{"formula": "HfZrO4", "sg": "No. 7", "case": "Ti–La complex (TiHf–LaZr), polar orthorhombic phase, Hf and Zr in alternate (001) planes, charge 0, spin 1/2, about C1 symmetry, nucleus: Hf with 7 O at 2.01 to 2.32 Å, 2.14 Å from the atom with the most spin", "xc": "DD-PBE0 on HSE06 geometries", "remark": "a lower, rearranged state exists; the isotropic part lacks core polarization", "isotropic component of the ¹⁷⁷Hf hyperfine tensor [MHz]": -3.41, "axial part (A∥ − A_iso)/2 of the ¹⁷⁷Hf hyperfine tensor [MHz]": 2.31}